According to r2SCAN+rVV10, a neutral vacant Ni site in MgNi₂Bi₄ [No. 63] (Ni-rich growth conditions, 4c site at fractional coordinates (0, 0.4, 0.25)) has a formation energy without structural relaxation of 0.75 eV and a change in total magnetization of 0.0 μ_B.

According to r2SCAN meta-GGA, a neutral F vacancy in CaPdF6 [R-3] (F-rich) has a formation energy without structural relaxation of 3.30 eV and a change in total magnetization of 1 μ_B.

According to r2SCAN meta-GGA, a neutral vacant O site in Ba₂ZrSnO₆ [No. 225] (O-rich conditions) has a formation energy without structural relaxation of 5.96 eV and a change in total magnetization of 0.0 μ_B.

At the r2SCAN meta-GGA level, a neutral vacant Co site in D03-ordered Fe₃Co (Co-rich conditions) shows a formation energy without structural relaxation of 3.28 eV and a change in total magnetization of -1.7 μ_B.

At the r2SCAN meta-GGA level, a neutral vacant Ba site in Ba₅Ti₂N₆ [No. 2] (Ba-rich chemical potentials, position 2i, (x, y, z) = (0.04, 0.22, 0.05)) shows a formation energy without structural relaxation of 5.43 eV and a change in total magnetization of 2 μ_B.

According to r2SCAN meta-GGA, a neutral vacant O site in Ba₅Ta₂O₉(O₂) [No. 15] (Wyckoff site 8f, x = 0.11, y = 0.46, z = 0.5, O-rich chemical potential) has a formation energy without structural relaxation of 1.37 eV and a change in total magnetization of 0.0 μ_B.

According to r2SCAN+rVV10, a neutral vacant Se site in beta-GeSe₂ (in the selenium-rich limit, 4e position at fractional coordinates 0.33, 0.61, 0.39) has a formation energy without structural relaxation of 2.13 eV and a change in total magnetization of 0.0 μ_B.

At the r2SCAN+U level, a neutral vacant P site in CrVO4-type TiPO₄ (P-rich conditions) shows a formation energy without structural relaxation of 14.04 eV and a change in total magnetization of 1 μ_B.

At the r2SCAN+rVV10 level, a neutral vacant O site in Sn₅O₆ [No. 14] (in the oxygen-rich limit, 4e position at fractional coordinates 0.46, 0.19, 0.13) shows a formation energy without structural relaxation of 4.28 eV and a change in total magnetization of 0.0 μ_B.

According to r2SCAN meta-GGA, a neutral vacant vanadium site in AlVO₄ [No. 2] (V-rich chemical potentials, position 2i, (x, y, z) = (0.0, 0.5, 0.76)) has a formation energy without structural relaxation of 16.75 eV and a change in total magnetization of 1 μ_B.

According to r2SCAN meta-GGA, a neutral vacant Bi site in BiAlO₃ [No. 160] (Bi-rich conditions) (remark: Another defect let the crystal relax to a form that is 3 meV per atom lower, so the crystal is unstable at 0 K, and these numbers are for the undistorted form) has a formation energy without structural relaxation of 8.22 eV.

At the r2SCAN meta-GGA level, a neutral vacant La site in La₂RuAgN [No. 123] (La-rich conditions) shows a formation energy without structural relaxation of 3.50 eV and a change in total magnetization of 0.0 μ_B.